First-principles data

La2GeSi2 (Cmcm, no. 63) | r²SCAN | formation enthalpy: -0.80 eV per atom
SnF3 (tin fluoride) (Fm-3m, no. 225) | HSE06 | formation enthalpy: -2.49 eV per atom